Computed values

| Formula | Symmetry | System | Functional | Result |
|---|---|---|---|---|
| aluminium monoxycarbide | P-4m2 | N_C defect, 1 in 8 | r2SCAN+D3(BJ)-ATM | theoretical largest energy gap near the Fermi level 1.166 eV; theoretical energy separation between the highest filled and lowest empty states 0.000 eV |
| WSnS4 | P-3m1 | Cl_S defect (site 3 of 4), 1 in 24 | rVV10 | theoretical energy separation between the highest filled and lowest empty states 0.000 eV |